Crystal & Space group & System & Method & Remark & Energy of substitution [eV] \\
\hline
Cr23C6-type Co23B6 & - & Ni on the Co site (next to 4 Co), site fraction 1/23 & GGA-PBEsol & - & 0.26 \\
ordered PtS0.5Se1.5 & P3m1, #156 & Te on the Se site (site 1 of 3), site fraction 1/12 & MACE-MPA-0 (machine-learned potential) & doubtful: it includes the strain energy of another functional's geometry & 0.07 \\
ordered GeS0.5Se0.5 & Pmn2_1, #31 & Ga on the Ge site (next to 3 S), site fraction 1/16 & r²SCAN & doubtful: it includes the strain energy of another functional's geometry & 0.03 \\
Mg3S2Te & P3m1, #156 & Zn on the Mg site (next to 1 S and 3 Te), site fraction 1/12 & GGA-PBE & - & 0.79 \\
W6Re intermetallic & P-1, #2 & Mo on the Re site, site fraction 1/4 & SevenNet-0 (machine-learned potential) & - & 0.34 \\
α-Mg3Bi2 & - & Cu on the Mg site (6-fold site), site fraction 1/18 & GGA-PBEsol & doubtful & 1.98 \\
Na3PSe4 & P-42_1c, #114 & Sb on the P site, site fraction 1/4 & GGA-PBE & - & 0.31 \\
ordered WSe1.5Te0.5 & Cm, #8 & vanadium on the W site (site 1 of 3), site fraction 1/8 & rVV10 & - & -0.45 \\
WHfSTe3 & P3m1, #156 & Ta on the Hf site, site fraction 1/4 & r2SCAN+rVV10 & doubtful: it includes the strain energy of another functional's geometry & 1.41 \\
Zn6S5Se & P3m1, #156 & In on the Zn site (site 5 of 6), site fraction 1/18 & GGA-PBE & doubtful: it includes the strain energy of another functional's geometry & 1.59 \\
ordered AlP0.2As0.8 & R3m, #160 & In on the Al site (site 1 of 5), site fraction 1/15 & PET-OMat-S (machine-learned potential) & - & 0.64 \\
B2 IrGa & - & Si on the Ga site, site fraction 1/16 & GGA-PBEsol & - & 0.09 \\